First-principles data

Within r2SCAN+rVV10, orthorhombic Ba3GeSe4 [Pmn2_1, no. 31] is found to have a calculated E_gap of 2.26 eV.
Cs2ThIBr5 [I4mm] was studied in r2SCAN+rVV10, where its calculated E_gap equals 4.00 eV.
hexagonal EuCoOSe [P6_3mc, no. 186] was studied in HSE06 hybrid DFT, where its calculated E_gap equals 0.79 eV.
Within r2SCAN+rVV10, NdPaSe4 [C2/m] (remark: 4f levels left out) is found to have a calculated E_gap of 1.16 eV.